Computed values

* ordinary Zn-O bond in the near-interface region of a-SiO2 on a-InGaZnO4, model 2, 0.1 Å into the amorphous SiO2 from interface 1, total charge 0, reaction: Zn-O + H2 → Zn-H + H-O: HISS (remark: one path at one site in one model; may include a change elsewhere in the stack; not checked against measurements) E_IS − E(site⁰) − E(H2, gas) 0.18 eV, apparent activation energy relative to the separated neutral site and gas-phase H2 1.77 eV, final-state energy relative to the isolated neutral site and gas-phase H2 0.34 eV